DFT results

- YScAlN3 (space group P3m1): PBEsol (remark: without LO-TO splitting) highest optical phonon frequency at Γ 660 cm^-1
- CdZnGe (space group Cmcm): r2SCAN (remark: doubtful: it relaxed to a cell whose proportions differ from the given one's by over 8%; without LO-TO splitting) highest optical phonon frequency at Γ 252 cm^-1